Calculated properties

| crystal | symmetry | case | functional | theoretical band gap [eV] | expt. |
|---|---|---|---|---|---|
| GaInNSb | R3m | +2% biaxial (0001) strain at constant perpendicular cell length | r²SCAN+D3(BJ) | 0.00 | - |
| zinc blende CdO | - | - | LDA+U | 0.00 | CdO (Fm-3m): optical gap 2.3 eV (undoped) |